DFT results

compound  space group  system  theory  result
L12 AlPt₃  -  +2% biaxial strain parallel to (111), zero out-of-plane strain  v2-sregTM  density of states N(E) averaged over approximately E_F ± 0.2 eV 0.717 states/eV per atom; mean Fermi velocity ⟨v_F⟩ 3.726 10⁵ m/s
AgMg₅Rh  P4/mmm  -  AM05  density of states N(E) averaged over approximately E_F ± 0.2 eV 0.422 states/eV per atom; modulus of rigidity (Hill average) 25.91 GPa; Hill Young's modulus E_H 68.15 GPa; C11 106.2 GPa; C12 28.48 GPa; C13 51.96 GPa
Ir₈Ni  I4/mmm  under uniaxial strain of -1.5% in the [100] direction  LDA  density of states N(E) averaged over approximately E_F ± 0.2 eV 1.073 states/eV per atom
Cl₆MnRu  C2/m  -  r²SCAN+rVV10  density of states N(E) averaged over approximately E_F ± 0.2 eV 0.312 states/eV per atom; spin polarisation of the electronic states near the Fermi level -8.52 %; max. atomic spin moment m_s 4.435 Bohr magnetons